Simulation summary

amorphous Ga-Zn oxide (Ga:Zn = 1:1), Ga atom (bonded to 4 O; 2.60 Å from the defect) at interstitial H (charge +1; as a hydroxyl; nearest metals Zn at 2.3 Å, Ga at 2.3 Å, Zn at 2.4 Å, Ga at 2.6 Å and Ga at 2.6 Å) by r²SCAN (remark: not checked against measurements; a learned potential made the glass; without the cell's charged background, about 0.2 eV higher per unit of positive charge; with the core hole its sign may differ) => Ga 1s binding energy shift in the initial-state approximation, relative to the Ga mean in the pristine film -0.18 eV, initial-state chemical shift of the Ga 1s XPS binding energy from the same atom's defect-free value 0.23 eV